First-principles data

formula; system; functional; DOS within ~0.2 eV of EF [states/eV per atom]
HfMoS4; sheet, +0.75% biaxial strain in its plane; LDA (VWN); 0.525